First-principles data

DFT (PBEsol) run on magnesium acetylide (P4_2/mnm), substitutional Co impurity at the Mg site, 1 in 16 finished: substitution energy E_sub = 2.35 eV
DFT (PBEsol) run on CsCdInP2 (C2/m), Se substituting for P (3-fold site), 1 in 12 (remark: doubtful) finished: substitution energy E_sub = -0.77 eV
MS1 run on MgTiTa (P4/nmm), substitutional Mo impurity at the Ta site, 1 in 8 (remark: doubtful: it includes the strain energy of another functional's geometry) finished: substitution energy E_sub = -0.31 eV
HSE06 hybrid DFT run on Sc3AgIn2 (P-3m1), Zn substituting for Ag, 1 in 6 finished: substitution energy E_sub = -0.03 eV